Relaxed structures from a DFT study of the aqueous equilibrium [Pd(C3H2O4)(H2O)2] ⇌ [Pd(C3H2O4)(OH)(H2O)]⁻ + H⁺; ligand, in any protonation state: malonate

They can include metastable forms and fragments. Learned potentials proposed many of the starting structures.

A dissolved species (3 C, 5 H, 6 O and 1 Pd atoms, charge -1, singlet), relaxed in B3LYP-D4 in a continuum of water:
15
pbc="F F F"
Pd -0.462 -0.629 -0.903
O -1.381 0.915 -0.013
C -0.85 1.55 0.984
O -1.451 2.469 1.555
C 0.557 1.163 1.428
C 0.763 -0.317 1.744
O 0.43 -1.181 0.845
O 1.264 -0.653 2.827
H 1.235 1.408 0.591
H 0.844 1.767 2.295
O 0.393 -2.293 -1.847
O -1.326 -0.199 -2.636
H -1.783 0.65 -2.534
H 1.292 -2.486 -1.527
H 0.476 -2.163 -2.808

A dissolved species (3 C, 7 H, 7 O and 1 Pd atoms, charge -1, singlet), relaxed in B3LYP-D4 in a continuum of water:
18
pbc="F F F"
Pd 0.712 0.518 -1.177
O -0.154 -1.292 -0.788
C -0.991 -1.573 0.154
O -1.474 -2.711 0.275
C -1.378 -0.49 1.159
C -0.614 -0.687 2.481
O 0.654 -0.535 2.451
O -1.255 -0.989 3.508
H -1.14 0.507 0.761
H -2.455 -0.561 1.35
O 1.92 0.323 0.46
O 1.525 2.241 -1.709
O -0.541 0.714 -2.832
H 2.417 2.305 -1.335
H -0.118 1.225 -3.544
H 1.374 -0.027 1.282
H -0.78 -0.145 -3.223
H 2.3 1.177 0.726

A dissolved species (3 C, 5 H, 6 O and 1 Pd atoms, charge -1, singlet), relaxed in B3LYP-D4 in a continuum of water:
15
pbc="F F F"
Pd 0.006 1.122 -0.243
O 1.933 -2.509 -0.18
C 1.094 -1.6 -0.099
O 1.356 -0.39 -0.465
C -0.312 -1.906 0.415
C -0.795 -1.019 1.559
O -0.77 0.267 1.397
O -1.224 -1.528 2.602
H -1.003 -1.745 -0.43
H -0.371 -2.955 0.72
O 0.787 2.056 -1.949
O -1.231 2.664 -0.073
H 1.759 2.029 -1.984
H -1.778 2.515 0.713
H 0.548 2.999 -1.982

A dissolved species (3 C, 5 H, 6 O and 1 Pd atoms, charge -1, singlet), relaxed in B3LYP-D4 in a continuum of water:
15
pbc="F F F"
Pd 0.507 -0.741 -0.722
O -2.867 0.629 1.185
C -1.714 0.482 0.755
O -1.407 -0.451 -0.082
C -0.612 1.447 1.19
C 0.647 0.79 1.749
O 1.249 -0.104 1.029
O 1.089 1.131 2.853
H -1.011 2.152 1.926
H -0.307 2.011 0.291
O 2.332 -1.109 -1.408
O -0.225 -1.419 -2.566
H -1.049 -1.93 -2.48
H 2.96 -0.882 -0.705
H 0.406 -2.008 -3.015

A dissolved species (3 C, 5 H, 6 O and 1 Pd atoms, charge -1, singlet), relaxed in B3LYP-D4 in a continuum of water:
15
pbc="F F F"
Pd 0.556 -0.018 -0.967
O 0.202 1.277 0.564
C -0.459 0.932 1.619
O -0.642 1.711 2.565
C -1.052 -0.475 1.664
C -0.063 -1.605 1.398
O 0.635 -1.572 0.307
O 0.04 -2.543 2.2
H -1.818 -0.524 0.87
H -1.54 -0.637 2.63
O 0.97 -1.3 -2.431
O 0.489 1.579 -2.317
H 1.22 1.567 -2.959
H 0.911 -0.832 -3.278
H 0.55 2.439 -1.866

A dissolved species with 12 outer waters (3 C, 29 H, 18 O and 1 Pd atoms, charge -1, singlet), relaxed in B3LYP-D4 in a continuum of water:
51
pbc="F F F"
Pd -0.134 0.435 -1.248
O 2.146 -2.95 -0.741
C 1.21 -2.156 -0.955
O 1.406 -0.887 -1.017
C -0.196 -2.693 -1.182
C -1.271 -2.077 -0.297
O -1.334 -0.788 -0.206
O -2.077 -2.802 0.304
H -0.465 -2.451 -2.226
H -0.205 -3.781 -1.065
O 1.128 1.722 -2.272
O -1.585 1.79 -1.42
H 1.583 2.276 -1.575
H -2.379 1.509 -0.92
H 0.573 2.347 -2.811
O 5.438 -0.182 0.647
H 5.943 0.459 0.124
H 5.256 -0.934 0.026
O 2.176 2.952 -0.151
H 2.949 3.532 -0.216
H 2.481 2.125 0.319
O -3.835 1.364 0.361
H -3.87 0.474 0.77
H -3.336 1.902 1.013
O -5.538 -2.322 3.545
H -6.384 -1.89 3.355
H -4.894 -1.89 2.933
O -1.303 0.156 2.506
H -1.54 1.109 2.438
H -1.18 -0.124 1.577
O -0.796 3.14 -3.534
H -0.799 4.09 -3.343
H -1.311 2.72 -2.79
O -2.099 2.783 2.09
H -1.469 3.224 1.458
H -2.299 3.433 2.779
O -3.727 -1.136 1.851
H -2.988 -0.683 2.315
H -3.251 -1.78 1.275
O -0.543 3.748 0.112
H 0.414 3.539 0.128
H -0.93 3.057 -0.496
O 4.793 -2.29 -0.968
H 4.937 -2.101 -1.908
H 3.824 -2.472 -0.889
O 2.806 0.588 0.957
H 3.765 0.363 0.881
H 2.368 -0.001 0.309
O 1.845 -5.697 -0.587
H 1.942 -4.718 -0.646
H 2.753 -6.034 -0.611

A dissolved species with 12 outer waters (3 C, 29 H, 18 O and 1 Pd atoms, charge -1, singlet), relaxed in B3LYP-D4 in a continuum of water:
51
pbc="F F F"
Pd -0.282 0.434 -0.33
O 2.411 -2.48 0.694
C 1.353 -1.827 0.555
O 1.381 -0.609 0.164
C 0.021 -2.518 0.796
C -1.061 -1.718 1.504
O -1.369 -0.546 1.05
O -1.658 -2.22 2.468
H -0.373 -2.77 -0.206
H 0.188 -3.456 1.336
O 0.806 1.529 -1.693
O -1.865 1.528 -0.879
H 1.557 0.991 -2.066
H -2.646 1.207 -0.404
H 1.18 2.329 -1.228
O 1.394 3.667 -0.242
H 0.427 3.907 -0.14
H 1.839 4.456 -0.584
O 1.372 2.507 2.38
H 0.438 2.73 2.585
H 1.519 2.908 1.5
O 0.02 -1.087 -3.726
H -0.619 -0.343 -3.614
H 0.884 -0.762 -3.399
O 2.552 -0.118 -2.836
H 3.162 -0.64 -2.25
H 3.103 0.229 -3.554
O 4.192 -1.512 -1.175
H 3.618 -1.874 -0.456
H 4.59 -2.29 -1.595
O -3.295 -0.922 4.266
H -2.744 -1.413 3.609
H -4.155 -1.367 4.253
O -1.318 3.214 2.803
H -1.59 3.78 3.54
H -1.979 2.469 2.768
O -1.959 0.84 -3.463
H -1.962 1.134 -2.507
H -1.765 1.642 -3.971
O -1.242 3.963 0.103
H -1.314 3.822 1.073
H -1.516 3.086 -0.285
O -1.006 -3.252 -2.406
H -1.316 -3.835 -3.114
H -0.619 -2.472 -2.877
O 2.502 -5.137 1.43
H 2.464 -4.186 1.172
H 3.445 -5.355 1.424
O -3.033 1.171 2.44
H -3.257 0.589 3.2
H -2.475 0.58 1.885
